With hybrid DFT (HSE06), we obtain for orthorhombic K4Au2PBi (space group Amm2, No. 38) (-1% uniaxial strain along [100]) a lattice parameter a of 6.596 angstrom, a b-axis lattice constant of 10.34 angstrom, a unit cell dimension c of 7.666 angstrom, a density of 5.020 g/cm³, an average nearest-neighbor distance of 2.954 angstrom and a shortest bond length from K to its first coordination sphere of 3.423 angstrom. Calculations on rhombohedral NiMoCl6 (space group R-3, No. 148) with DFT (r2SCAN) yield a compression modulus of 38 GPa. With PBEsol+D3, we obtain for 4H-ZnS an electron effective mass m* of 0.17 m_e. In experiments on ZnS (phase not stated), the electron mass is 0.28 m_e (at Γ). With DFT (PBEsol), we obtain for tetragonal SrTiNiAs2 (space group I-4m2, No. 119) a density of 5.824 g/cm³, an average nearest-neighbor distance of 2.614 angstrom, a lattice parameter a of 3.952 angstrom, a unit cell dimension c of 12.56 angstrom and an average distance from the Ti site to its 4 nearest neighbors of 2.451 angstrom.